{"compound": "trigonal Ba2 O3 Sr1", "space_group": "P-3m1, No. 164", "method": "DFT-r2SCAN", "frequency of the most intense IR-active phonon [cm-1]": 140, "intensity of the strongest IR band [km/mol]": 2700, "total IR intensity [km/mol]": 4280, "maximum polar-mode LO frequency ωLO [cm-1]": 427}
{"compound": "monoclinic O9 Sc1 V3", "space_group": "C2/c, No. 15", "method": "DFT-r2SCAN", "frequency of the most intense IR-active phonon [cm-1]": 825, "intensity of the strongest IR band [km/mol]": 3525, "total IR intensity [km/mol]": 20456, "maximum polar-mode LO frequency ωLO [cm-1]": 1045}
{"compound": "double perovskite Ca2InNbO6", "method": "DFT-r2SCAN", "frequency of the most intense IR-active phonon [cm-1]": 354, "intensity of the strongest IR band [km/mol]": 1187, "total IR intensity [km/mol]": 11327, "maximum polar-mode LO frequency ωLO [cm-1]": 736}
{"compound": "triclinic Ge4 S1 Se3", "space_group": "P-1, No. 2", "method": "r2SCAN+rVV10 and r2SCAN", "frequency of the most intense IR-active phonon [cm-1]": 165, "intensity of the strongest IR band [km/mol]": 576, "total IR intensity [km/mol]": 2687, "maximum polar-mode LO frequency ωLO [cm-1]": 294}
{"compound": "hexagonal O4 P1 Tl3", "space_group": "P6_3, No. 173", "method": "DFT-r2SCAN", "frequency of the most intense IR-active phonon [cm-1]": 983, "intensity of the strongest IR band [km/mol]": 2204, "total IR intensity [km/mol]": 5382, "maximum polar-mode LO frequency ωLO [cm-1]": 1027}
{"compound": "triclinic Cu1 F6 V1", "space_group": "P-1, No. 2", "method": "r2SCAN and HSE06", "frequency of the most intense IR-active phonon [cm-1]": 637, "intensity of the strongest IR band [km/mol]": 984, "total IR intensity [km/mol]": 3396, "maximum polar-mode LO frequency ωLO [cm-1]": 786}
{"compound": "triclinic F7 In3 Zr1", "space_group": "P1, No. 1", "method": "r2SCAN+rVV10 and r2SCAN", "frequency of the most intense IR-active phonon [cm-1]": 462, "intensity of the strongest IR band [km/mol]": 741, "total IR intensity [km/mol]": 4834, "maximum polar-mode LO frequency ωLO [cm-1]": 566}
{"compound": "tetragonal Cu1 F4 Sr1", "space_group": "I4/mcm, No. 140", "method": "PBEsol+U", "frequency of the most intense IR-active phonon [cm-1]": 456, "intensity of the strongest IR band [km/mol]": 320, "total IR intensity [km/mol]": 1229, "maximum polar-mode LO frequency ωLO [cm-1]": 543}
{"compound": "hexagonal Br3 Cd1 Cs1", "space_group": "P6_3/mmc, No. 194", "method": "r2SCAN+rVV10 and r2SCAN", "frequency of the most intense IR-active phonon [cm-1]": 110, "intensity of the strongest IR band [km/mol]": 134, "total IR intensity [km/mol]": 349, "maximum polar-mode LO frequency ωLO [cm-1]": 176}
{"compound": "NaCaVO4", "space_group": "Cmcm", "method": "DFT-r2SCAN", "frequency of the most intense IR-active phonon [cm-1]": 754, "intensity of the strongest IR band [km/mol]": 1130, "total IR intensity [km/mol]": 4532, "maximum polar-mode LO frequency ωLO [cm-1]": 960}
{"compound": "Al2Te5", "space_group": "C2/m", "method": "r2SCAN+rVV10 and r2SCAN", "frequency of the most intense IR-active phonon [cm-1]": 70, "intensity of the strongest IR band [km/mol]": 655, "total IR intensity [km/mol]": 2220, "maximum polar-mode LO frequency ωLO [cm-1]": 366}
{"compound": "beta-Be(OH)2", "method": "DFT-r2SCAN", "frequency of the most intense IR-active phonon [cm-1]": 3531, "intensity of the strongest IR band [km/mol]": 709, "total IR intensity [km/mol]": 3908, "maximum polar-mode LO frequency ωLO [cm-1]": 3621}